Calculated properties

Formula; Symmetry; Functional; Remark; Magnetic moment per atom [Bohr magnetons per atom]
AlTi₃Nb₂N₃; P4/mmm, no. 123; DFT (r2SCAN); -; 0.00
ZrNi2Be3; P6/mmm; r²SCAN+rVV10; the magnetic order is undecided; 0.05
Ga2Al3O8; C2/m; DFT (r2SCAN); -; 0.08
Sr₃Mg₂CdZn₃Sb₆; Cm, no. 8; DFT (r2SCAN); -; 0.00
NaCa3Mg8P7S; P3m1; hybrid DFT (HSE06); -; 0.00
Sr2AgInP2H2; P-4m2; DFT (r2SCAN); -; 0.00
Rb₅AlO₄; Pbca, no. 61; DFT (r2SCAN); -; 0.00
ScCr(BO3)2; R-3; DFT (r2SCAN); the magnetic order is undecided; 0.30
Ag₂Cu₉AuO₆; P-3m1, no. 164; r²SCAN+U; -; 0.00
CsAlSi7Te12; P1; DFT (PBEsol); -; 0.00
Be₇SiN₆; P4₂/nnm, no. 134; DFT (r2SCAN); -; 0.00
LuBiO₄; Cmmm, no. 65; DFT (r2SCAN); -; 0.00
TiNi₄H; Cmmm, no. 65; DFT (r2SCAN); -; 0.00
YBi₃Te₆; R-3m, no. 166; r²SCAN+rVV10; -; 0.00
Nb4Ni8Zn3Al; Pm-3m; DFT (r2SCAN); -; 0.00
In₄Bi₃; Cmcm, no. 63; r²SCAN+rVV10; -; 0.00
Li₃MgGeP₃; Cc, no. 9; DFT (r2SCAN); -; 0.00
Li₂PtH₄; I4/mmm, no. 139; DFT (r2SCAN); -; 0.00
Ho2PdGe6; Amm2; DFT (r2SCAN); 4f moments left out; 0.00
PbPt2O4; P-1; r²SCAN+rVV10; -; 0.00
Cu₂Mg₂Hg₃CdGa₂Te₁₀; C2, no. 5; DFT (r2SCAN); -; 0.00
Ir4GeSi3; Pm; DFT (r2SCAN); -; 0.00
KInBi3P; Pnma; DFT (r2SCAN); -; 0.00
In16O17; Cm; DFT (r2SCAN); -; 0.00
V3Cr3Al2; Ia-3d; DFT (r2SCAN); the magnetic order is undecided; 0.23
TaSbO4; C2/c; DFT (r2SCAN); -; 0.00
AlTi(BO₃)₂; R-3, no. 148; r²SCAN+U; -; 0.00
LaFe₆Pt₂TlSb₂₄; R-3, no. 148; DFT (r2SCAN); -; 0.00
PZT 50/50; Amm2, no. 38; DFT (r2SCAN); -; 0.00
YIr₂Ge₂; P4/nmm, no. 129; DFT (r2SCAN); -; 0.00
Sr3RuO5; P4/mbm; DFT (r2SCAN); the magnetic order is undecided; 0.22
ScZrCN; P4/mmm; DFT (r2SCAN); -; 0.00